Computed values

Mg4S2SeTe (space group P3m1), +2% biaxial strain in the (0001) plane, other dimensions held | GW (G0W0 from PBE) | calculated smallest direct gap: 2.799 eV